DFT results

| crystal | symmetry | system | theory | result |
|---|---|---|---|---|
| Ir2MoO6 | P42/mnm | (103) surface | r2SCAN | E_vac − E_F 5.04 eV |
| Mn2CsSbBr2 | P-42m | - | r2SCAN | cell volume per atom 33.8 Å³/atom |
| Mo2Ta2Fe3O12 | P1 | - | r2SCAN+U | net magnetization 0.42 μ_B/atom |
| Cr3SiP2 | Pnma | compare: mixture | PBEsol | V_PBEsol 11.96 Å³/atom; PBEsol formation energy -0.510 eV atom⁻¹; maximum local magnetic moment (PBEsol) 0.00 Bohr magnetons |
| NbZnF6 | Pnma | - | PET-OMat, harmonic, on a structure that the potential relaxed and DFT didn't | lowest zone-center optical phonon frequency (MLIP, imaginary shown as negative) 59 1/cm; maximum phonon frequency at Γ from a machine-learned interatomic potential (no NAC) 598 1/cm; MLIP-predicted frequency of the softest cell-doubling mode (negative for an unstable mode) 35 1/cm; wavenumber of the largest imaginary mode from a machine-learned force field (written as negative, 0 if absent) 0 1/cm; maximum phonon frequency (machine-learning potential) 598 1/cm; mean phonon frequency ⟨ω⟩ (MLIP) 268 1/cm |
| W2BaO7 | P21/c | - | r2SCAN+rVV10 | heat of formation -2.68 eV atom⁻¹ |
| Al12Fe | Im-3 | - | r2SCAN | ρ 3.08 g/cc; decomposition energy (negative if stable) 24 meV/atom; cohesive energy per atom 3.72 eV atom⁻¹; electronic density of states at the Fermi level N(E_F) 0.21 per eV per atom |
| CdNa4O3 | Cc | - | HSE06 | theoretical band gap E_g 2.38 eV |